Simulation summary

Compound & Symmetry & System & Theory & Remark & Result & measured \\
\hline
VTaC2 (10-10) surface & R-3m & 3.5 Å thick film & LDA & - & E_vac − E_F 4.26 eV & - \\
CaCrO4 & I41/amd & (110) surface, 5.2 Å film & r2SCAN+rVV10 & doubtful & ionization potential (IP) 7.76 eV & - \\
TiSi (100) surface & Cmmm & 5.4 Å thick film & r2SCAN+rVV10 & - & specific surface energy 1.85 J/m² & - \\
Ca2SrPBi & - & film, in (110) orientation,, with a thickness of about 9 Å, orientation given in the ordered crystal's own axes & revPBE+D3(BJ) & - & ionization potential (IP) 3.54 eV & - \\
Mn2CoNi & P4/mmm & (110) surface, 8.1 Å film & PBEsol & - & magnetization M 2.07 μ_B/atom & - \\
monoclinic HfO2 & P21/c & (001) surface, 13.2 Å film & r2SCAN+SOC & - & conduction band minimum below the vacuum level 3.13 eV & HfO2 (phase not stated): electron affinity = 2.5 eV \\
Sr2HfTiO6 & I4/m & (100) surface, 8.4 Å film & PBE & - & conduction band minimum below the vacuum level 2.89 eV & - \\
SnCa3Hf4O12 & Im-3 & - & SevenNet-l3i5 (machine-learned potential) & - & bulk modulus K 167 GPa & - \\
EuGe2-type CaSi2 & - & In incorporated on the Si sublattice (In_Si), substitution level 1/18 & PBE & - & cell length a 3.934 Å; c-axis lattice parameter 4.953 Å; average distance from the dopant site to its 3 nearest neighbors 2.577 Å; relative change in volume per atom 2.577 % & - \\
SnSi4C5 & P3m1 & P substituting for C (site 3 of 5), 1 in 15 & HSEsol & - & calculated largest energy gap near the Fermi level 1.241 eV; calculated occupied-unoccupied gap 0.000 eV & - \\
BaFeNiAl9 & P-6m2 & - & PET-OMat-S (machine-learned potential) & - & bulk modulus K 80 GPa & - \\
Ga4Se3S & - & sheet & PBE & - & mean NN distance 2.451 Å; separation of the outermost nuclei along the surface normal 4.882 Å; cell length a 3.778 Å; unit-cell parameter b 6.533 Å; average distance from Se to its 3 nearest neighbors 2.493 Å; average distance from S to its 3 nearest neighbors 2.398 Å & - \\